Simulation summary

SnLi2GeS4 (space group Cm) | PBEsol | mean high-frequency relative permittivity: 7.961 | static refractive index n(0) averaged over directions: 2.821
InTlSr2Br2Cl4 (space group P1) | MACE-MPA-0 (machine-learned potential) | compression modulus: 15 GPa